{"formula": "Cu3Ag2Zn", "sg": "Cmmm", "xc": "rMS-RPBEl", "near-Fermi-level density of states (DOS, window half-width ≈ 0.4 eV) [states/eV per atom]": 0.283}